Simulation summary

When Ga single atom + V_S(top) + V_S(bottom), same column, in free-standing 1H-MoS2 monolayer is calculated with RPBE on r2SCAN+rVV10 geometries (remark: the same calculation in r2SCAN+rVV10 missed its lab check), the binding energy (at its deepest site, against the free atom, positive if bound) is 1.78 eV, the energy relative to the free atom (at the transition state for passing through) is 1.53 eV, the energy relative to an adatom on the pristine sheet (at its deepest site) is -1.03 eV and the energy relative to an adatom on the pristine sheet (at the transition state for passing through) is 2.29 eV.

When [CoF(H2O)5]⁺ in aqueous solution (octahedral coordination, spin quartet) is calculated with ωB97M-V/SMD//B3LYP-D4 with no outer waters, the Wiberg bond order from Co to F is 0.25 and the Wiberg bond order from Co to water is 0.14.

We ran RPBE//r2SCAN+rVV10 on the reaction Hf* + F* + Zn(C2H5)2(g) → Hf(C2H5)* + ZnF(C2H5)(g) at a top Hf atom (originally bonded to 6 F) on HfF4 in the amorphous phase (1.39 nm² surface cell) (remark: not checked against measurements; one site of one small amorphous model) and found that its reaction energy of the ligand's uptake is 1.08 eV.

We ran LAK on r2SCAN geometries on an O atom (neighbours Zn at 1.90 Å (which has 4 O), Zn at 1.96 Å (4 O), In at 2.18 Å (5 O), In at 2.44 Å (6 O); 1.56 Å from the defect) at an O vacancy (charge +2; the missing O was bonded to 3 In and 2 Zn; nearest metals In at 2.0 Å, In at 2.4 Å, Zn at 2.5 Å, Zn at 2.7 Å and In at 2.7 Å) in indium zinc oxide (amorphous, 1 In per 1 Zn) (remark: such values missed their lab check; a learned potential made the glass) and found that its quadrupole coupling C_Q of ¹⁷O is 1.47 MHz and its field-gradient asymmetry η is 0.53.

When ligand dissociation AlH(acac)* → acac* + AlH* on the (0001) facet of Co (acac: acetylacetonate) is calculated with r2SCAN+rVV10//rev-vdW-DF2 (remark: the same calculation in rev-vdW-DF2 missed its lab check), the activation barrier from the adsorbed reactant is 1.53 eV.

We ran ωB97M-V//ωB97X-D3(BJ) on the gas-phase dissociative ionization e⁻ + InMe2(dmae) → InMe2 + dmae⁺ (rearranged) + 2 e⁻ (dmae: 2-dimethylaminoethoxo) (remark: not checked against measurements) and found that its thermochemical threshold energy at 0 K is 8.92 eV.

We ran PBE0-D3(BJ)//ωB97X-D3(BJ) on the gas-phase EI fragmentation SiHFBr + e⁻ → [SiHBr]⁺ + F + 2e⁻ (remark: not checked against measurements) and found that its thermochemical threshold energy at 0 K is 13.96 eV.

When the reactant complex of the gas-phase reaction C6H5NH2 + Si(NH2)(OSiH3)3 → NH3 + Si(OSiH3)3(NHC6H5) (singlet; second reactant: a molecular model of an amino group on oxide; surface modeled: silicon oxynitride) is calculated with r2SCAN-D4//ωB97X-D3(BJ) (remark: not checked against measurements), the enthalpy at 298 K relative to the separated reactants is -26.1 kJ/mol.

We ran transition-state theory on optB88-vdW//r2SCAN+rVV10 on the reaction [C2H3O2]* + HfCl4 → Cl* + [C2H3O2]HfCl3 at a full inhibitor layer of acetic acid (bound by AcOH + OH* → C2H3O2* + H2O; 3.4 per nm²) on amorphous SiO2 with 4.1 OH/nm² (surface cell area 1.45 nm², p = 10 Pa) (remark: not checked against measurements; an unconfirmed saddle; one patch of a glass that a learned potential made; the slab has a lower form; with estimated vibrations) and found that its log10 of the rate constant of the reaction from the adsorbed state in s⁻¹ (250 °C) is 0.5.

We ran HSE06 on As on Al's site in wurtzite AlN [P63mc] (charge -3, spin 1/2, about C1 symmetry, nucleus: N with 4 Al at 1.81 to 2.04 Å, 2.42 Å from the atom with the most spin) (remark: this charge is never the stable one) and found that its net p spin on the atom (in its PAW sphere) is 0.022 electrons.

When randomly placed Al vacancies in Ni2Al3 [P-3m1] (12.0 defects per 100 lattice sites, i.e. 20% of the Al sublattice) is calculated with PBEsol (remark: the lattice partly rebuilt itself on relaxing; a cell changed shape, which a film might not allow), the density of states at the Fermi level is 0.42 states/(eV atom).

When O(i) in alpha-gallium mononitride (electrically neutral, 1x10^20 defects/cc) is calculated with r2SCAN + T-matrix and Boltzmann transport (remark: this method missed its lab check; rough, as an atom is too loosely held to be harmonic), the mean phonon-defect scattering rate (1 THz) is 0.54 ns⁻¹, the mean phonon-defect scattering rate (1.5 THz) is 3.8 ns⁻¹, the mean phonon-defect scattering rate (2 THz) is 21 ns⁻¹, the mean phonon-defect scattering rate (3 THz) is 130 ns⁻¹, the mean phonon-defect scattering rate (4 THz) is 53 ns⁻¹ and the mean phonon-defect scattering rate (6 THz) is 44 ns⁻¹.

When the reaction O-H* + SiMe3(NMe2) → O-SiMe3* + HNMe2 (SiMe3(NMe2) = (dimethylamino)trimethylsilane) on hydroxylated h-La2O3(0001) with 10.0 OH nm⁻² (1.20 nm² supercell) is calculated with ωB97M-V//r2SCAN+rVV10 (remark: r2SCAN+rVV10 missed its lab check on barriers; the slab has a lower form; the surface has many forms, and lower ones may exist), the activation barrier (from the adsorbed state) is 1.09 eV and the transition-state energy (relative to the separated reactants) is 0.30 eV.

We ran r²SCAN on a Ga atom (with a share of the trapped electrons; neighbours O at 1.82, 1.95 and 1.95 Å; nearest metal Zn at 2.81 Å; 1.39 Å from the defect) at an O vacancy (charge 0; the missing O was bonded to 2 In, 1 Ga and 1 Zn; nearest metals Ga at 1.4 Å, In at 2.0 Å, Zn at 2.5 Å, In at 2.7 Å and Zn at 3.2 Å) in non-crystalline InGaZnO4 (remark: such values missed their lab check; a learned potential made the glass) and found that its quadrupole coupling C_Q of ⁷¹Ga is -20.4 MHz and its field-gradient asymmetry η is 0.14.

When the aqueous cleavage of the Ge-N bond of Ge(OH)3-NH2 (a cluster model of the oxidised surface of a nitride of Ge) by acid hydrolysis with H3O⁺ (3 further explicit waters, etchant at 1 mol/L, associative path) is calculated with r2SCAN-D4/SMD//B3LYP-D4 (remark: this method missed its lab check), the Gibbs energy of the reactant complex relative to the separated reactants (25 °C) is -15.6 kJ/mol, the Gibbs energy of the first transition state relative to the separated reactants (Ge-O forms, 25 °C) is -6.3 kJ/mol, the Gibbs energy of the first intermediate relative to the separated reactants (adduct, 25 °C) is -33.1 kJ/mol, the Gibbs energy of the second intermediate relative to the separated reactants (adduct, 25 °C) is -19.7 kJ/mol, the Gibbs energy of the third transition state relative to the separated reactants (Ge-N breaks, 25 °C) is 11.9 kJ/mol and the Gibbs energy of the product complex relative to the separated reactants (25 °C) is -54.4 kJ/mol.

We ran CCSD(T)//ωB97X-D3(BJ) on the ligand-exchange pathway from TiI4 + SiCl4 to TiClI3 + SiCl3I in the gas phase (remark: not checked against measurements) and found that its reaction enthalpy at 298 K is 16.7 kJ/mol.

When polar orthorhombic ZrO2 containing Si on 3.12% of cation sites and uncompensated V_O on 3.12% of O sites (0 GPa, Zr31SiO62 quasirandom supercell, single configuration) is calculated with r²SCAN (remark: not checked against measurements), the lattice constant a is 5.284 Å, the lattice constant b is 5.055 Å and the lattice constant c is 5.058 Å.

We ran ωB97M-V//r2SCAN+rVV10 on the etch step *Hf + *OH + HF(g) → *Hf-F + H2O(g) (HF turning OH into H2O) on monoclinic HfO2(-111), hydroxylated (2.3 nm⁻² terminal OH, 2.3 nm⁻² bridging OH, 2.3 nm⁻² H2O) (1.31 nm² surface cell) (remark: not checked against measurements) and found that its activation barrier (from the adsorbed state) is 0.10 eV, its transition-state energy (relative to the separated reactants) is -0.61 eV and its reverse barrier (from the adsorbed products) is 0.82 eV.

When the etch step (*Si)SiF3 → *SiF + SiF2(g) (SiF2 leaving; once the site has reacted with 2 HF) on Si(111) with every top Si atom bearing a single H (1.15 nm² surface cell) is calculated with rev-vdW-DF2//r2SCAN+rVV10 (remark: not checked against measurements), the reaction energy (to the adsorbed products, before desorption) is 1.40 eV.

We ran harmonic transition-state theory on RPBE//rev-vdW-DF2 on the reaction SiH2Cl2* → SiH2Cl* + Cl* on Si-terminated C54-TiSi2(111) precovered with 10.3 Cl per nm² (surface cell area 1.36 nm²) (remark: the layer has a lower arrangement that the search missed; the surface itself rearranges; counts from the reactant's rearranged layer; may include a further rebuilding of the surface; only an estimate, as no saddle converged) and found that its log10 of the reaction probability per collision from the gas (300 °C, if the layer doesn't block it) is -42.8.

When the reaction O-H* + MoO2(acac)2 → O-MoO2(acac)* + Hacac (MoO2(acac)2 = bis(acetylacetonato)dioxomolybdenum) on amorphous WO3 with 4.1 OH per nm² (a model of tungsten's native oxide) (1.46 nm² cell) is calculated with r2SCAN+rVV10 (remark: not checked against measurements; one patch of a glass that a learned potential made), the reaction energy (from the separated reactants to the separated products) is -0.87 eV.

When the (C(i)–C(i)) defect complex in 4H-carborundum [P63mc] (4H, q = +1, S = 1/2, approx. Cs point group) is calculated with PBEsol on HSE06 geometries, the net spin on all the C atoms is 0.76 electrons and the net spin on all the Si atoms is 0.24 electrons.

When bare Cu(111) following bromine adsorption, 18.2 × 10¹⁴ cm⁻² Br added (0.66 nm² surface cell) is calculated with r2SCAN+rVV10 (remark: a rebuilt layer, which a real surface needn't reach; from a provisional projection), the mean ICOHP of the intact back bonds to Cu before the modification (lifted surface Cu bonded to 3 Br of the added atoms) is -0.92 eV and the mean ICOHP of the intact back bonds to Cu after the modification (lifted surface Cu bonded to 3 Br of the added atoms) is -0.08 eV.

We ran binary-encounter-Bethe (BEB) theory on Hartree-Fock orbitals with an ωB97M-V threshold on gaseous Ta(OH)3 (name: trihydroxotantalum) (remark: not checked against measurements; Hartree-Fock's electronic state may differ from DFT's) and found that its electron-impact ionization rate coefficient (Maxwellian electrons, kT = 2 eV) is 1.5e-15 m³/s, its electron-impact ionization rate coefficient (Maxwellian electrons, kT = 3 eV) is 6.2e-15 m³/s, its electron-impact ionization rate coefficient (Maxwellian electrons, kT = 5 eV) is 2.4e-14 m³/s and its electron-impact ionization rate coefficient (Maxwellian electrons, kT = 10 eV) is 8.8e-14 m³/s.

We ran harmonic transition-state theory on RPBE//rev-vdW-DF2 on the surface step CH2CHCH2O* + O* → CH2CHCHO* + OH* on the (0001) face of ruthenium and found that its log10 of the forward rate constant in s⁻¹ (200 °C, per site at unit coverages) is -2.6, its log10 of the forward rate constant in s⁻¹ (300 °C, per site at unit coverages) is 0.2, its log10 of the forward rate constant in s⁻¹ (400 °C, per site at unit coverages) is 2.2 and its log10 of the backward rate constant in s⁻¹ (300 °C, per site at unit coverages) is 1.3.

When gaseous V(SH)3 (name: tris(sulfanyl)vanadium) is calculated with CCSD(T)//ωB97X-D3(BJ) (remark: not checked against measurements; a large triples correction; spin-contaminated), the adiabatic ionization energy is 8.01 eV.

When the reaction hexyne → C6H9* + H* (by C-H scission, on the surface's metal atoms; hexyne = 3-hexyne) on pristine TiN(100) (surface cell area 1.16 nm², p = 10 Pa) is calculated with transition-state theory on r2SCAN+rVV10 (remark: this method missed its lab check on sticking probabilities; assumes that the H is carried off), the log10 of the net rate per site in s⁻¹, ignoring competing reactions (150 °C) is -1.3, the log10 of the net rate per site in s⁻¹, ignoring competing reactions (250 °C) is -1.0, the log10 of the net rate per site in s⁻¹, ignoring competing reactions (350 °C) is -0.8 and the log10 of the net rate per site in s⁻¹, ignoring competing reactions (450 °C) is -0.7.

When rhodium thermal ALD on the Rh(211) surface by alternating Rh(acac)(CO)2 and Al(CH3)3 pulses (doses: 10 Pa for 2 s then 100 Pa for 10 s, with 5 s purges, acac: acetylacetonate) is calculated with a mean-field microkinetic model on RPBE//rev-vdW-DF2 (worse than guessing on published processes) (remark: this model missed its lab check; every site acts as a step edge in the model; the precursor already loosens a ligand as it lands; the model has no sink for the precursor's carbon, so any that stays limits growth; saturation is unsure, as dense layers rebuild the surface; no growth of Rh, with solid RhAl favoured; that may be false, as this functional puts deposition too far uphill), the net Rh growth per cycle (300 °C) is 0.00 atoms/nm².

We ran rev-vdW-DF2 on Zr adatom on a freestanding 2H-MoS2 monolayer (remark: the same atoms are lower as another defect; not checked against measurements) and found that its formation energy when neutral (from hcp Zr) is 2.93 eV.

When SiMe3(OMe) adsorbed on bare NiSi(010), in the setting Pnma, whose b is the shortest axis (0.89 intact molecules per nm²) is calculated with r2SCAN+rVV10 (remark: the thin slab distorts; the surface is metastable, as it has a lower form), the deformation energy of the surface is 0.03 eV, the deformation energy of the adsorbate is 0.27 eV, the interaction energy of the deformed adsorbate and surface is -1.38 eV and the nonlocal dispersion term of the adsorption energy is -0.52 eV.

When randomly placed Si atoms on W sites in ditungsten nitride [I41/amd] (12.0 defects per 100 lattice sites, i.e. 18% of the W sublattice) is calculated with PBEsol (remark: many defects may have changed form on relaxing; not fully relaxed), the typical distance from Si to the nearest Si is 2.59 Å, the typical distance from Si to the nearest N is 1.86 Å, the typical distance from Si to the nearest W is 2.50 Å, the typical distance from N to the nearest N is 2.70 Å, the typical distance from N to the nearest W is 2.07 Å and the typical distance from W to the nearest W is 2.71 Å.

We ran B2GP-PLYP-D3(BJ)//ωB97X-D3(BJ) on OH⁻ formation from RuCl3(OH) by gas-phase DEA with loss of neutral RuCl3 (remark: not checked against measurements) and found that its thermochemical threshold energy at 0 K is 1.03 eV.